Simulation summary

hydroxylated α-Al$_2$O$_3$(0001) surface with 15.3 bridging OH groups per nm², band of the bend of CH bonded to two C and Ru (mixed with the skeletal bend at CH bonded to two C and Ru; the 5th highest in wavenumber of 7 such; 3 modes per cell) at the reacting site after the step Ru(chd)(CO)3 → Ru(chd)(CO)2* + CO (chd = 1,3-cyclohexadiene), slab model with a cell area of 1.4 nm² by PBEsol (remark: such values missed their lab check in r2SCAN+rVV10; the product may have lower forms) => harmonic band position averaged over modes with intensities as weights 987 cm^-1
3C-SiC (F-43m), Fe on Si's site, 3C polytype, charge +1, spin 1/2, about D2d symmetry, nucleus: C with 4 Si at 1.89 Å, 4.74 Å from the atom with the most spin, mean of 8 alike by PBEsol on HSE06 geometries (remark: the ground state is unsure; may be spin-contaminated; not a gapped ground state in this method) => isotropic ¹³C hyperfine coupling constant 0.18 MHz, ¹³C anisotropic hyperfine parameter b (A∥ = a + 2b) -0.17 MHz, spin density integrated over the atom's Voronoi cell -0.002 electrons
AlH3(N(CH3)3) adsorbed on Al-terminated Al3Ta(110) precovered with 17.2 Al per nm², 1.4 nm² cell by RPBE//rev-vdW-DF2 (remark: the same calculation in rev-vdW-DF2 missed its lab check on clean surfaces) => adsorption energy E$_{ads}$ (negative = bound) -0.01 eV, weakening of adsorption relative to the clean surface (positive if weaker) 0.74 eV
4-atom Fe cluster on the hydroxylated m-HfO$_2$ (-111) surface, with terminal and bridging OH coverages of 2.3 and 2.3 nm⁻², no chemical reaction with the support by rev-vdW-DF2 (remark: the same calculation in r2SCAN+rVV10 missed its lab check) => E(heaped or upright) − E(flat-lying) -0.43 eV